- trigonal hafnium zirconium nitride (Hf₂Zr₃N₄) in P3̄m1, #164: BEEF-vdW (remark: doubtful: it includes the strain energy of another functional's geometry) formation energy -1.52 eV per atom
- Ti5VN3 in Cmmm, S substituting for N (site 4 of 4), 1 in 12: r²SCAN lattice constant a 7.048 Å, lattice constant b 20.73 Å, lattice constant c 3.037 Å, mean distance from the doped site to its 6 nearest neighbours 2.249 Å, change in volume per atom 3.114 %
- α-sodium monouranate, Ca substitutional on Na, 1 out of 8: HSE06 calculated widest gap near the Fermi level 2.352 eV, calculated gap between filled and empty levels 0.050 eV, net spin moment of the cell 1 μB, largest spin moment on one atom 0.391 μB
- Cu2SiS3 in Cmc21: r²SCAN lattice constant a 10.91 Å, lattice constant b 6.352 Å, lattice constant c 6.043 Å; vs experiment: a = 3.684, c = 6.004 Å (high-temperature form, 298 K, on the paper's own axes)
- AuAg3 in I4/mmm, neutral N interstitial, 32-atom cell: TPSS (remark: doubtful) density of states within about 0.4 eV of the Fermi level 0.312 states/eV per atom
- W2Mo3AlN6 in P3m1: MS-B86bl density of states within about 0.4 eV of the Fermi level 0.564 states/eV per atom
- orthorhombic intermetallic Y₂LuNi₃In₃ in Amm2, #38: optPBE-vdW (remark: doubtful: it includes the strain energy of another functional's geometry) energy of mixing from YNiIn and LuNiIn in the P-62m structure 0.955 meV/atom
- orthorhombic CrSCl (chromium sulfide chloride) in Pmmn, #59, nanosheet, 2 layers thick: PBEsol+DMFT largest lasting moment of a d shell in the paramagnet 3.124 μB, largest instantaneous moment of a d shell 3.322 μB
- orthorhombic TiClI₂ in Cmcm, #63, neutral I vacancy, 32-atom cell, μ_i = μ_i(pure element): rVV10 (remark: doubtful) formation energy 2.35 eV
- monoclinic FrSeO₂F in P2₁/m, #11: r2SCAN+D3(BJ)-ATM formation energy -1.65 eV per atom
- ZrTiSi in I4/mmm: PET-OMAD-S (machine-learned potential) volume 17.2 Å³ per atom
- trigonal Al₆AsN₅ in P31m, #157: r²SCAN volume 11.9 Å³ per atom
- monoclinic B₅P₂AsSb₂(100) in C2, #5, d_slab = 7.7 Å: HSE06 calculated band gap 0.80 eV
- cubic LaO (lanthanum monoxide) in I4̄3m, #217, (110) facet, d_slab = 10.5 Å: HSE06 density of states within about 0.2 eV of the Fermi level 0.496 states/eV per atom
- tetragonal intermetallic SrPdAuSn₂(100) in P4/nmm, #129, d_slab = 7.0 Å: HSEsol (remark: doubtful: it includes the strain energy of another functional's geometry) surface energy 0.89 J/m²
- tetragonal ordered Ga₀.₆Al₀.₄As(100) in I4̄m2, #119, d_slab = 8.0 Å: TM electron affinity 4.09 eV